Within r2SCAN meta-GGA, Pd$_6$Zn$_5$As (Immm) is found to have a DOS at E$_F$ of 0.32 per eV per atom.